First-principles data

Q: What does LAK on r2SCAN geometries give for a Ga atom (bonded to 4 O; 3.76 Å from the defect) at an O vacancy holding one H (charge +1; as H on metal; the missing O was bonded to 2 In and 1 Zn; nearest metals In at 2.1 Å, In at 2.1 Å, Zn at 2.7 Å, Zn at 3.6 Å and Zn at 3.6 Å) in low-density a-InGaZnO4 (ρ = 5.53 g/cm³) (remark: such values missed their lab check; a learned potential made the glass)?
A: The gallium-71 quadrupolar coupling C_Q is 19.3 MHz.

Q: What does HSE06 hybrid DFT give for interstitial N in alpha-quartz SiO2 (P3221) (net spin 0 μB at charge -1 and 1 μB at charge -2, in a metastable form at charge -1) (remark: a lower electronic state was found; one charge is never the lowest (negative U); one vibration describes it poorly; such barriers missed their lab check, and real ones can be far lower)?
A: The classical electron-capture energy barrier from the crossing of the configuration-coordinate curves, initial charge -1 is 0.54 eV.